{"compound": "Gd(CN2)Cl", "space_group": "P21/m", "method": "r2SCAN meta-GGA", "ρ [g/cm^3]": 5.29, "decomposition energy (negative if stable) [meV/atom]": -17, "cohesive energy (E_coh) [eV/atom]": 5.87}
{"compound": "HgCd2S3", "space_group": "Imm2", "method": "r2SCAN meta-GGA", "ρ [g/cm^3]": 5.65, "decomposition energy (negative if stable) [meV/atom]": 15, "cohesive energy (E_coh) [eV/atom]": 2.50}
{"compound": "RuMgLaSrO6", "space_group": "Pc, monoclinic", "method": "r2SCAN meta-GGA", "ρ [g/cm^3]": 6.08, "decomposition energy (negative if stable) [meV/atom]": -21, "cohesive energy (E_coh) [eV/atom]": 5.76}
{"compound": "Be3HgTe4", "space_group": "P-43m, cubic", "method": "r2SCAN meta-GGA", "ρ [g/cm^3]": 5.98, "decomposition energy (negative if stable) [meV/atom]": 61, "cohesive energy (E_coh) [eV/atom]": 2.96}
{"compound": "Sr(N3)2", "space_group": "Fddd", "experiment": "density = 2.73 g/cm³", "method": "r2SCAN meta-GGA", "ρ [g/cm^3]": 2.73, "decomposition energy (negative if stable) [meV/atom]": 60, "cohesive energy (E_coh) [eV/atom]": 4.59}
{"compound": "Ga3PbO6", "space_group": "R-3, rhombohedral", "method": "r2SCAN meta-GGA", "ρ [g/cm^3]": 7.16, "decomposition energy (negative if stable) [meV/atom]": 312, "cohesive energy (E_coh) [eV/atom]": 4.37}
{"compound": "Ni2Fe5", "space_group": "I4/mmm, tetragonal", "method": "r2SCAN meta-GGA", "ρ [g/cm^3]": 8.17, "decomposition energy (negative if stable) [meV/atom]": 35, "cohesive energy (E_coh) [eV/atom]": 4.70, "electronic DOS g(EF) [per eV per atom]": 0.64}
{"compound": "PtPbSe", "space_group": "Pca21, orthorhombic", "method": "vdW-DF3-opt2", "ρ [g/cm^3]": 11.94, "decomposition energy (negative if stable) [meV/atom]": 30, "electronic DOS g(EF) [per eV per atom]": 0.16}
{"compound": "Cu6MoO8", "space_group": "Pm-3", "method": "r2SCAN meta-GGA", "ρ [g/cm^3]": 6.27, "decomposition energy (negative if stable) [meV/atom]": 141, "cohesive energy (E_coh) [eV/atom]": 4.38}
{"compound": "Sc2CuGa8", "space_group": "P4/mmm", "method": "r2SCAN meta-GGA", "ρ [g/cm^3]": 6.42, "decomposition energy (negative if stable) [meV/atom]": 18, "cohesive energy (E_coh) [eV/atom]": 3.53, "electronic DOS g(EF) [per eV per atom]": 0.34}
{"compound": "C15 HfV2", "space_group": "Fd-3m", "experiment": "density = 9.3 g/cm³ (Laves C15)", "method": "GGA-PBEsol", "ρ [g/cm^3]": 9.91, "decomposition energy (negative if stable) [meV/atom]": 35, "electronic DOS g(EF) [per eV per atom]": 2.18}
{"compound": "InNbHf2", "space_group": "P4/mmm, tetragonal", "method": "r²SCAN+rVV10", "ρ [g/cm^3]": 11.36, "decomposition energy (negative if stable) [meV/atom]": -3, "cohesive energy (E_coh) [eV/atom]": 5.89, "electronic DOS g(EF) [per eV per atom]": 0.83}
{"compound": "Pt3Ta2Se8", "space_group": "Pbam, orthorhombic", "method": "r2SCAN meta-GGA", "ρ [g/cm^3]": 8.63, "decomposition energy (negative if stable) [meV/atom]": -52, "cohesive energy (E_coh) [eV/atom]": 4.83}
{"compound": "TlSeS", "space_group": "C2", "method": "r²SCAN+rVV10", "ρ [g/cm^3]": 6.52, "decomposition energy (negative if stable) [meV/atom]": 97, "cohesive energy (E_coh) [eV/atom]": 2.86}
{"compound": "Al2TiSi", "space_group": "I4/mmm, tetragonal", "method": "r2SCAN meta-GGA", "ρ [g/cm^3]": 3.63, "decomposition energy (negative if stable) [meV/atom]": 30, "electronic DOS g(EF) [per eV per atom]": 0.45}
{"compound": "Cr11Mo5", "space_group": "Pm, monoclinic", "method": "DFT-LDA", "ρ [g/cm^3]": 8.90, "electronic DOS g(EF) [per eV per atom]": 0.728}
{"compound": "NaRu2O4", "space_group": "Pnma", "method": "r2SCAN meta-GGA", "ρ [g/cm^3]": 6.46, "decomposition energy (negative if stable) [meV/atom]": 6, "cohesive energy (E_coh) [eV/atom]": 4.87, "electronic DOS g(EF) [per eV per atom]": 0.28}
{"compound": "ReLa2O5", "space_group": "I4/m, tetragonal", "method": "r2SCAN meta-GGA", "ρ [g/cm^3]": 7.49, "decomposition energy (negative if stable) [meV/atom]": -48, "cohesive energy (E_coh) [eV/atom]": 6.77}
{"compound": "PbRb2O2", "space_group": "P-1, triclinic", "method": "r²SCAN+rVV10", "ρ [g/cm^3]": 5.57, "decomposition energy (negative if stable) [meV/atom]": -13, "cohesive energy (E_coh) [eV/atom]": 3.48}
{"compound": "RhSr2O4", "space_group": "I4/mmm, tetragonal", "method": "r2SCAN meta-GGA", "ρ [g/cm^3]": 5.94, "decomposition energy (negative if stable) [meV/atom]": 12, "cohesive energy (E_coh) [eV/atom]": 5.12, "electronic DOS g(EF) [per eV per atom]": 0.30}
{"compound": "SnLaF7", "space_group": "P21/c, monoclinic", "method": "r2SCAN meta-GGA", "ρ [g/cm^3]": 4.39, "decomposition energy (negative if stable) [meV/atom]": -57, "cohesive energy (E_coh) [eV/atom]": 5.00}
{"compound": "SnPdRh", "space_group": "Pnma, orthorhombic", "method": "r2SCAN meta-GGA", "ρ [g/cm^3]": 11.19, "decomposition energy (negative if stable) [meV/atom]": -6, "cohesive energy (E_coh) [eV/atom]": 4.73, "electronic DOS g(EF) [per eV per atom]": 0.58}
{"compound": "NbCrSr2O6", "space_group": "Fm-3m, cubic", "method": "r2SCAN meta-GGA", "ρ [g/cm^3]": 5.65, "decomposition energy (negative if stable) [meV/atom]": -66, "cohesive energy (E_coh) [eV/atom]": 6.14}
{"compound": "Co8TaZr3", "space_group": "R3m, rhombohedral", "method": "r2SCAN meta-GGA", "ρ [g/cm^3]": 9.38, "decomposition energy (negative if stable) [meV/atom]": 66, "cohesive energy (E_coh) [eV/atom]": 5.40, "electronic DOS g(EF) [per eV per atom]": 0.73}
{"compound": "akimotoite (MgSiO3)", "experiment": "density = 3.795 g/cm³ (ilmenite structure, 298 K)", "method": "r2SCAN meta-GGA", "ρ [g/cm^3]": 3.81, "decomposition energy (negative if stable) [meV/atom]": 111, "cohesive energy (E_coh) [eV/atom]": 5.92}
{"compound": "YGeH", "space_group": "Cmcm, orthorhombic", "method": "r2SCAN meta-GGA", "ρ [g/cm^3]": 5.77, "decomposition energy (negative if stable) [meV/atom]": -37, "cohesive energy (E_coh) [eV/atom]": 4.26, "electronic DOS g(EF) [per eV per atom]": 0.17}
{"compound": "Th4B2C4O", "space_group": "C2/m", "method": "r2SCAN meta-GGA", "ρ [g/cm^3]": 10.12, "decomposition energy (negative if stable) [meV/atom]": -12, "cohesive energy (E_coh) [eV/atom]": 7.34, "electronic DOS g(EF) [per eV per atom]": 0.23}
{"compound": "RbSr(CO3)F", "space_group": "P-6m2", "method": "rev-vdW-DF2", "ρ [g/cm^3]": 3.59, "decomposition energy (negative if stable) [meV/atom]": -9}
{"compound": "V3Ca2O8", "space_group": "C2/m, monoclinic", "method": "r²SCAN+U", "ρ [g/cm^3]": 3.83, "decomposition energy (negative if stable) [meV/atom]": 23}
{"compound": "NaCl-type HgPo", "experiment": "density = 11.1 g/cm³ (halite type)", "method": "r²SCAN+rVV10", "ρ [g/cm^3]": 11.41, "decomposition energy (negative if stable) [meV/atom]": 56, "cohesive energy (E_coh) [eV/atom]": 1.58, "electronic DOS g(EF) [per eV per atom]": 0.60}
{"compound": "SnCa3F2", "space_group": "Cmcm, orthorhombic", "method": "r2SCAN meta-GGA", "ρ [g/cm^3]": 3.35, "decomposition energy (negative if stable) [meV/atom]": 8, "cohesive energy (E_coh) [eV/atom]": 4.38}
{"compound": "Ag3Pm5", "space_group": "P4/mmm, tetragonal", "method": "r2SCAN meta-GGA", "ρ [g/cm^3]": 7.75, "decomposition energy (negative if stable) [meV/atom]": 9, "electronic DOS g(EF) [per eV per atom]": 0.80}